{"formula": "monoclinic Sr8Ca15ZnSb16", "sg": "Cm", "xc": "HSEsol", "ΔHf [eV atom⁻¹]": -1.1}
{"formula": "triclinic CoTi7(CO3)16", "sg": "P-1", "xc": "HSEsol", "remark": "the magnetic order is undecided", "site magnetic moment (max.) [μB]": 3.21, "saturation magnetisation μ_0M_s [T]": 0.07}